DFT results

formula	symmetry	functional	ρ [g/cm^3]	formation energy with respect to competing phases [meV atom⁻¹]	D(E$_{F}$) [per eV per atom]
N$_{5}$TeZr$_{4}$	P$\bar{3}$m1, no. 164	DFT-PBEsol	6.50	109	0.20
BaB3P5	P-421m	DFT-PBEsol	3.70	156	0.10